Computed values

interstitial H in amorphous InGaZnO4 of low density (4.75 g/cm³), charge +1, as a hydroxyl whose O is bonded to In at 2.12 Å, In at 2.13 Å, with the next O 3.14 Å from H
functional: r²SCAN
remark: a learned potential made the glass; this method's wavenumbers just missed their lab check
harmonic O-H stretch wavenumber: 3818 cm-1
O-H bond length: 0.962 Å
Bader charge of H: 0.59 e